{"formula": "YFeIrSi2", "sg": "I-4m2", "case": "(001) in-plane biaxial strain of -1%", "xc": "optB86b-vdW", "near-Fermi-level density of states (DOS, window half-width ≈ 0.2 eV) [states/eV per atom]": 0.471}
{"formula": "Cr3Fe5", "sg": "Cmmm", "case": "(001) in-plane biaxial strain of -2%", "xc": "mBEEF", "remark": "doubtful", "near-Fermi-level density of states (DOS, window half-width ≈ 0.2 eV) [states/eV per atom]": 0.830, "spin polarization near the Fermi level [%]": -33.24, "maximum local spin moment [μB]": 2.209}